First-principles data

MgSnN2 (R-3m) | r2SCAN meta-GGA | cell volume per atom 11.2 Å³ per atom
(001)-oriented Co3 Si1 surface (No. 140) | r2SCAN meta-GGA | E_surf 2.33 J m-2